DFT results

* CaMgZn2O2S2 (P3m1), (2,2) superlattice: PBEsol volume 15.8 Å³ per atom
* CuAgAlFeS4 (I-4), (1,1) superlattice: PBEsol (remark: not the ground state) volume 19.0 Å³ per atom